DFT results

Formula & Symmetry & Functional & Longest distance from Fe to its first shell of neighbours [Å] \\
\hline
Fe3Co2 & Fmmm & DFT-PBEsol & 2.435 \\